{"formula": "Ga3RhLa4", "sg": "No. 25", "case": "Sc-on-La substitution (Sc_La) (next to 7 Ga), 1 in 16", "xc": "r²SCAN+SOC", "remark": "doubtful: it includes the strain energy of another functional's geometry", "substitution energy [eV]": 0.38}
{"formula": "Ga3In3N5As", "sg": "No. 156", "case": "P-on-N substitution (P_N) (site 2 of 5), 1 in 20", "xc": "HSE06 hybrid DFT", "substitution energy [eV]": 0.93}
{"formula": "ordered Ga0.625Al0.375P", "sg": "No. 8", "case": "Ge-on-P substitution (Ge_P) (site 4 of 8), 1 in 16", "xc": "r²SCAN+D3(BJ)", "substitution energy [eV]": 2.04}
{"formula": "InRhIrTi", "sg": "No. 119", "case": "Sc-on-Ti substitution (Sc_Ti), 1 in 8", "xc": "PET-OMat-S (machine-learned potential)", "substitution energy [eV]": -0.37}
{"formula": "La6GeAs3S2", "sg": "No. 2", "case": "Si-on-As substitution (Si_As) (site 2 of 2), 1 in 9", "xc": "PET-OMat-S (machine-learned potential)", "substitution energy [eV]": 2.02}
{"formula": "elemental phosphorus (P)", "case": "substitutional Te atom (Te_P) in a sheet, 1 in 48", "xc": "DFT (PBEsol)", "substitution energy [eV]": 1.23}
{"formula": "ordered LaPt2Sn0.5Si1.5", "sg": "No. 21", "case": "Ga-on-Si substitution (Ga_Si) (5-fold site), 1 in 9", "xc": "MS-PBEl", "remark": "doubtful: it includes the strain energy of another functional's geometry", "substitution energy [eV]": 0.06}
{"formula": "PtCo5Fe6", "sg": "No. 164", "case": "Ni-on-Fe substitution (Ni_Fe) (next to 8 Co and 6 Fe), 1 in 18", "xc": "DFT (PBEsol)", "substitution energy [eV]": 0.16}
{"formula": "Zn5SSe4", "sg": "I-4", "case": "I substituting for Se, 1 in 16", "xc": "r²SCAN+D3(BJ)", "remark": "doubtful: it includes the strain energy of another functional's geometry", "substitution energy [eV]": 2.29}
{"formula": "Sn2La6NO", "sg": "No. 225", "case": "Al-on-Sn substitution (Al_Sn), 1 in 8", "xc": "vdW-DF3-opt2", "remark": "doubtful: it includes the strain energy of another functional's geometry", "substitution energy [eV]": 1.17}
{"formula": "Sc4Ru2ZnGa", "sg": "R-3m", "case": "Ag substituting for Zn, 1 in 4", "xc": "r2SCAN meta-GGA", "substitution energy [eV]": 0.36}
{"formula": "Pd13Te3", "sg": "No. 227", "case": "Br-on-Te substitution (Br_Te) (site 2 of 2), 1 in 6", "xc": "BEEF-vdW", "remark": "doubtful: it includes the strain energy of another functional's geometry", "substitution energy [eV]": 1.62}
{"formula": "Zn2CdSSe2", "sg": "No. 119", "case": "Bi-on-Se substitution (Bi_Se), 1 in 10", "xc": "HSE06 hybrid DFT", "remark": "doubtful: it includes the strain energy of another functional's geometry", "substitution energy [eV]": 3.04}
{"formula": "Au4MgSr2Ge3", "sg": "No. 21", "case": "Sn-on-Ge substitution (Sn_Ge) (4-fold site), 1 in 9", "xc": "vdW-DF-cx", "remark": "doubtful: it includes the strain energy of another functional's geometry", "substitution energy [eV]": -0.23}
{"formula": "Cu2BiInSe4", "sg": "I-42m", "case": "Cd substituting for Bi, 1 in 4", "xc": "MACE-MPA-0 (machine-learned potential)", "substitution energy [eV]": -1.10}
{"formula": "InPd3", "sg": "No. 221", "case": "Be-on-Pd substitution (Be_Pd), 1 in 24", "xc": "r2SCAN meta-GGA", "substitution energy [eV]": -0.20}
{"formula": "Sn2CuAu", "sg": "No. 156", "case": "Cd-on-Sn substitution (Cd_Sn) (site 1 of 8), 1 in 24", "xc": "DFT-LDA", "remark": "doubtful: it includes the strain energy of another functional's geometry", "substitution energy [eV]": 0.30}
{"formula": "IrGe4", "sg": "No. 152", "case": "Cd-on-Ge substitution (Cd_Ge) (site 2 of 3), 1 in 24", "xc": "AM05", "remark": "doubtful: it includes the strain energy of another functional's geometry", "substitution energy [eV]": 1.02}
{"formula": "TaZrC2", "sg": "No. 156", "case": "Sc-on-Ta substitution (Sc_Ta) (site 2 of 3), 1 in 9", "xc": "SG4", "remark": "doubtful: it includes the strain energy of another functional's geometry", "substitution energy [eV]": -0.22}
{"formula": "aluminum orthoniobate (AlNbO4)", "sg": "No. 3", "case": "P-on-O substitution (P_O) (site 4 of 6), 1 in 24", "xc": "r2SCAN meta-GGA", "substitution energy [eV]": 6.09}
{"formula": "Y8C3NSe4", "sg": "No. 166", "case": "Te-on-Se substitution (Te_Se) (site 1 of 2), 1 in 8", "xc": "PET-OMat-S (machine-learned potential)", "substitution energy [eV]": 1.46}
{"formula": "tetragonal spinel Rh2CuO4", "case": "Se-on-O substitution (Se_O), 1 in 16", "xc": "r2SCAN meta-GGA", "substitution energy [eV]": 2.01}
{"formula": "Ru3CuAl4", "sg": "Pmmm", "case": "Zn substituting for Al (next to 6 Al and 8 Ru), 1 in 16", "xc": "DFT (PBEsol)", "substitution energy [eV]": 1.60}
{"formula": "NiAgTe2", "sg": "No. 166", "case": "Pb-on-Ag substitution (Pb_Ag), 1 in 7", "xc": "DFT (PBEsol)", "remark": "doubtful", "substitution energy [eV]": 0.08}
{"formula": "Ni3PdCa2As4", "sg": "No. 115", "case": "In-on-Pd substitution (In_Pd), 1 in 4", "xc": "r2SCAN meta-GGA", "substitution energy [eV]": 1.10}
{"formula": "Y2PtSi3", "sg": "P6/mmm", "case": "Cu substituting for Pt, 1 in 4", "xc": "r²SCAN+rVV10", "substitution energy [eV]": 1.87}
{"formula": "Au6CaGe2", "sg": "No. 123", "case": "Ga-on-Au substitution (Ga_Au) (12-fold site), 1 in 24", "xc": "HSE06 hybrid DFT", "substitution energy [eV]": -0.34}
{"formula": "tantalum(III) nitride (TaN)", "sg": "No. 189", "case": "Ag-on-Ta substitution (Ag_Ta) (3-fold site), 1 in 18", "xc": "r²SCAN+SOC", "remark": "doubtful: it includes the strain energy of another functional's geometry", "substitution energy [eV]": 5.17}
{"formula": "RhPdBaGe2", "sg": "No. 119", "case": "Au-on-Pd substitution (Au_Pd), 1 in 5", "xc": "SG4", "remark": "doubtful: it includes the strain energy of another functional's geometry", "substitution energy [eV]": 0.90}
{"formula": "YBa2B2O6Cl", "sg": "No. 11", "case": "La-on-Y substitution (La_Y), 1 in 4", "xc": "HSE06 hybrid DFT", "remark": "doubtful: it includes the strain energy of another functional's geometry", "substitution energy [eV]": 0.55}
{"formula": "In5Rh", "sg": "No. 140", "case": "Mg-on-In substitution (Mg_In) (10-fold site), 1 in 20", "xc": "PET-OMat-S (machine-learned potential)", "substitution energy [eV]": -0.43}
{"formula": "pavonite (Bi3AgS5)", "case": "Cd-on-Bi substitution (Cd_Bi) (site 1 of 3), 1 in 18", "xc": "revTPSS", "remark": "doubtful: it includes the strain energy of another functional's geometry", "substitution energy [eV]": 0.05}